First-principles data

Pb2Sn3HgTe6 in P-1, neutral tin on the tellurium site (Sn_Te) (next to 2 Hg, 1 Pb and 3 Sn), 36-atom host supercell / DFT-HSE06 / density of states within about 0.4 eV of the Fermi level: 0.222 states/eV per atom
Sc3HfCu2 in P4/mmm, neutral scandium on the hafnium site (Sc_Hf), 24-atom host supercell / DFT-HSE06 / density of states within about 0.4 eV of the Fermi level: 0.731 states/eV per atom
Rh2Ga5 in P-1 / r2SCAN+SOC / density of states within about 0.4 eV of the Fermi level: 0.206 states/eV per atom
NbGeC2 in P3m1, Ta substituting for Nb (site 2 of 4), 8.33% Ta / DFT-PBEsol / density of states within about 0.4 eV of the Fermi level: 0.326 states/eV per atom
MoNiB2 in P2_1/m, neutral hydrogen interstitial (H_i), 32-atom host supercell / DFT-PBEsol / density of states within about 0.4 eV of the Fermi level: 0.281 states/eV per atom
RuRh2Co in P4/mmm, neutral Rh vacancy, 32-atom cell / DFT-PBEsol / density of states within about 0.4 eV of the Fermi level: 1.292 states/eV per atom / spin polarisation near the Fermi level: -18.84 % / net spin moment of the cell: 15.54 μB / largest spin moment on one atom: 1.758 μB
tungsten diboride in R-3m, titanium substituting for tungsten (Ti_W), Ti doping level: 7.14% / OFR2 / density of states within about 0.4 eV of the Fermi level: 0.281 states/eV per atom
rock-salt cadmium monoxide, tellurium substituting for cadmium (Te_Cd), Te doping level: 25% / DFT-r2SCAN / density of states within about 0.4 eV of the Fermi level: 0.309 states/eV per atom
Hf3Zr6N in Cmc2_1, fluorine substituting for nitrogen (F_N), 1/4 substitution / DFT-HSE06 / density of states within about 0.4 eV of the Fermi level: 0.515 states/eV per atom
Fe2RhNi9 in P4/mmm, neutral nickel vacancy (V_Ni) (site 1 of 4), 48-atom host supercell / DFT-r2SCAN / density of states within about 0.4 eV of the Fermi level: 0.809 states/eV per atom / spin polarisation near the Fermi level: -62.66 % / net spin moment of the cell: 54.21 μB / largest spin moment on one atom: 3.134 μB
Fe4Ir7Ni in P-3m1, Ru substituting for Fe (site 1 of 2), 25% Ru / DFT-PBEsol / density of states within about 0.4 eV of the Fermi level: 1.120 states/eV per atom / spin polarisation near the Fermi level: 4.75 % / net spin moment of the cell: 6.538 μB / largest spin moment on one atom: 2.321 μB
RbFe2Te3 in C2221 / DFT-PBEsol / density of states within about 0.4 eV of the Fermi level: 0.803 states/eV per atom / largest spin moment on one atom: 2.235 μB
Ba8RhAu4 in R-3m, neutral gold vacancy (V_Au) (site 1 of 2), 26-atom host supercell / DFT-PBEsol / density of states within about 0.4 eV of the Fermi level: 0.746 states/eV per atom
tau4-FeAl3Si2 in Pbcn, osmium substituting for iron (Os_Fe), 1/4 substitution / HLE17 / density of states within about 0.4 eV of the Fermi level: 0.246 states/eV per atom
Ru7Rh2Ni in P3m1, cobalt substituting for ruthenium (Co_Ru) (site 5 of 7), Co doping level: 3.57% / DFT-HSE06 / density of states within about 0.4 eV of the Fermi level: 0.744 states/eV per atom
Pt2In3 in P-3m1, manganese substituting for platinum (Mn_Pt), 1/12 substitution / DFT-PBEsol / density of states within about 0.4 eV of the Fermi level: 0.322 states/eV per atom / spin polarisation near the Fermi level: -19.25 % / net spin moment of the cell: 3.138 μB / largest spin moment on one atom: 3.286 μB